{"compound": "Au(111) under 1.5% of biaxial compression", "method": "RPBE", "vacuum work function [eV]": 4.95}
{"compound": "(100)-oriented tetragonal Mo5Si3 surface", "space_group": "No. 140", "system": "outer planes as cut: Mo2/Si2/Mo2/Mo2 at depths of 0.0/0.9/1.4/1.9 Å, axes: 9.7 × 9.7 × 4.9 Å", "method": "rev-vdW-DF2", "remark": "not checked against measurements", "vacuum work function [eV]": 4.20}
{"compound": "(111)-oriented orthorhombic Rh2Si surface", "space_group": "No. 62", "system": "outer planes as cut: Si/Si/Rh/Rh at depths of 0.0/0.2/0.3/0.5 Å, axes: 5.5 × 3.9 × 7.4 Å", "method": "rev-vdW-DF2", "remark": "not checked against measurements", "vacuum work function [eV]": 4.82}
{"compound": "(201)-oriented orthorhombic TiSi surface", "space_group": "No. 62", "system": "outer planes as cut: TiSi/Ti/Ti/TiSi at depths of 0.0/0.6/0.7/1.3 Å, axes: 6.5 × 3.6 × 5.0 Å", "method": "r2SCAN+rVV10//rev-vdW-DF2", "remark": "not checked against measurements", "vacuum work function [eV]": 4.06}
{"compound": "NiSi", "space_group": "Pnma", "system": "(100) surface, outer planes as cut: Si/Si/Ni/Ni at depths of 0.0/0.7/1.6/1.7 Å, axes: 5.2 × 3.4 × 5.6 Å", "method": "optB88-vdW//rev-vdW-DF2", "remark": "not checked against measurements", "vacuum work function [eV]": 5.17, "measured": "NiSi (Pnma): work function 4.84 eV"}
{"compound": "WAl5", "space_group": "P6322", "system": "(10-11) surface, outer planes as cut: Al/Al/Al/Al at depths of 0.0/0.3/0.6/0.9 Å, number 2 by rising energy of 2 such terminations, which differ deeper down", "method": "rev-vdW-DF2", "remark": "not checked against measurements", "vacuum work function [eV]": 4.72}
{"compound": "Mo(110) with one in four surface atoms substituted by Co", "method": "DFT-PBEsol", "remark": "the added element's arrangement is assumed", "vacuum work function [eV]": 4.54}
{"compound": "(213)-oriented tetragonal Al3Ta surface", "space_group": "No. 139", "system": "outer planes as cut: Al/Al/Ta/Al at depths of 0.0/0.4/0.7/1.1 Å, axes: 3.8 × 3.8 × 8.6 Å", "method": "r2SCAN+rVV10//rev-vdW-DF2", "remark": "not checked against measurements", "vacuum work function [eV]": 4.28, "measured": "Al3Ta (phase not stated): work function 3 eV (1500 K, approximate)"}
{"compound": "MoSi2", "system": "(5 4 -3) surface, C11b structure, unreconstructed, vicinal to (110)", "method": "DFT-PBEsol", "remark": "not checked against measurements", "vacuum work function [eV]": 4.20}
{"compound": "(101)-oriented tetragonal ZrAl3 surface", "space_group": "No. 139", "system": "outer planes as cut: Zr/Al/Zr/Al at depths of 0.0/0.5/0.9/1.4 Å, axes: 4.0 × 4.0 × 17.3 Å", "method": "optB88-vdW//rev-vdW-DF2", "remark": "not checked against measurements", "vacuum work function [eV]": 3.59, "measured": "ZrAl3 (phase not stated): work function 3.31 eV (1400 K, approximate)"}
{"compound": "(01-11)-oriented trigonal Ni2Al3 surface", "space_group": "No. 164", "system": "outer planes as cut: Ni/Al/Al/Ni at depths of 0.0/0.4/1.4/1.8 Å, axes: 4.0 × 4.0 × 4.9 Å", "method": "optB88-vdW//rev-vdW-DF2", "remark": "not checked against measurements", "vacuum work function [eV]": 4.79}
{"compound": "(201)-oriented orthorhombic PtSi surface", "space_group": "No. 62", "system": "outer planes as cut: Pt/Si/Pt/Si at depths of 0.0/0.1/0.3/0.6 Å, axes: 5.7 × 3.6 × 6.0 Å", "method": "rev-vdW-DF2", "remark": "not checked against measurements", "vacuum work function [eV]": 5.26, "measured": "PtSi (Pnma): work function 5.4 eV (approximate mid-value of reported values)"}
{"compound": "(210)-oriented cubic Al3Sc surface", "space_group": "No. 221", "system": "outer planes as cut: AlSc/Al2/AlSc/Al2 at depths of 0.0/0.9/1.8/2.7 Å", "method": "rev-vdW-DF2", "remark": "not checked against measurements", "vacuum work function [eV]": 3.38}
{"compound": "RuAl", "space_group": "Pm-3m", "system": "(310) surface, 16.0 Å slab, relaxed in the 1×1 cell, cut between atomic planes 0.94 Å apart, with Ru and Al outermost on both sides", "method": "DFT-r2SCAN", "remark": "r2SCAN probably overstates the clean faces' magnetism", "vacuum work function [eV]": 4.14}
{"compound": "(310)-oriented cubic W surface", "space_group": "No. 229", "system": "miscut from (110), without reconstruction", "method": "RPBE on rescaled PBEsol geometries", "remark": "not checked against measurements", "vacuum work function [eV]": 3.94, "measured": "work function 4.5 eV ((310) face, cold field emitter)"}
{"compound": "(201)-oriented cubic PdAl surface", "space_group": "No. 198", "system": "outer planes as cut: Al/Al/Al/Pd at depths of 0.0/0.4/0.7/0.9 Å", "method": "RPBE//rev-vdW-DF2", "remark": "not checked against measurements", "vacuum work function [eV]": 4.24}